Simulation summary

Task: estimate the DFT (r2SCAN) result for Ga₂Co (space group P4/mmm).
Answer: magnetic polarization J 0.019 T and spin polarization P at the Fermi energy -4 %

Q: What does hybrid DFT (HSE06) give for Gd6FeCl10 (space group P-1)?
A: The theoretical E_g is 0.99 eV.